With PBE0-D3(BJ)//ωB97X-D3(BJ), we obtain for gaseous Sc(SH)3 (name: tris(sulfanyl)scandium) (remark: not checked against measurements) a vertical ionisation energy (VIE) of 9.53 eV, an adiabatic ionisation potential (AIP) of 8.83 eV, a vertical electron affinity (VEA) of 1.22 eV, an AEA of 1.52 eV and a vertical detachment energy of the anion of 1.78 eV.

With B2GP-PLYP-D3(BJ)//ωB97X-D3(BJ), we obtain for gaseous GeCl2(OMe2) (name: dichloro(dimethyl ether)germanium) (remark: not checked against measurements) a vertical ionisation energy (VIE) of 9.33 eV, an adiabatic ionisation potential (AIP) of 8.60 eV, an AEA (anion consists of loosely bound fragments) of 0.97 eV and a vertical detachment energy of the anion (weakly bound fragments) of 1.84 eV.

With PBE0-D3(BJ)//ωB97X-D3(BJ), we obtain for gaseous HfCl4(SMe2) (name: tetrachloro(dimethyl sulfide)hafnium) (remark: not checked against measurements) a vertical ionisation energy (VIE) of 9.75 eV, an adiabatic ionisation potential (AIP) of 8.86 eV, a vertical electron affinity (VEA) of 0.47 eV, an AEA of 0.81 eV and a vertical detachment energy of the anion of 1.55 eV.

With CCSD(T)//ωB97X-D3(BJ), we obtain for gaseous AlMe(OAc) (name: (acetato)(methyl)aluminium) (remark: not checked against measurements) a vertical ionisation energy (VIE) of 7.07 eV, an adiabatic ionisation potential (AIP) of 6.00 eV, a vertical electron affinity (VEA) of 0.52 eV, an AEA of 0.94 eV and a vertical detachment energy of the anion of 1.41 eV.

Calculations on gaseous IrHCl3 (name: trichlorohydridoiridium) with ωB97M-V//ωB97X-D3(BJ) (remark: not checked against measurements; spin-contaminated) yield a vertical ionisation energy (VIE) of 9.66 eV.

Calculations on gaseous AlMe2(SiH3) (name: dimethyl(silyl)aluminium) with PBE0-D3(BJ)//ωB97X-D3(BJ) (remark: not checked against measurements) yield a vertical ionisation energy (VIE) of 8.99 eV, an adiabatic ionisation potential (AIP) of 8.19 eV, an AEA of 0.53 eV and a vertical detachment energy of the anion of 1.22 eV.

With PBE0-D3(BJ)//ωB97X-D3(BJ), we obtain for gaseous Ni(MeCp)2 (name: bis(methylcyclopentadienyl)nickel) a vertical ionisation energy (VIE) of 6.47 eV and an adiabatic ionisation potential (AIP) of 6.15 eV.

Calculations on gaseous Co(CO)2(NO)(PH3) (name: dicarbonyl(nitrosyl)(phosphine)cobalt) with PBE0-D3(BJ)//ωB97X-D3(BJ) (remark: not checked against measurements) yield a vertical ionisation energy (VIE) of 7.82 eV, an adiabatic ionisation potential (AIP) of 7.34 eV, an AEA of 0.86 eV and a vertical detachment energy of the anion of 1.47 eV.